Simulation summary

Li2VNiS4 (C2/m) by PBEsol -> average Ni-site bond length (6 nearest neighbors) 2.346 Å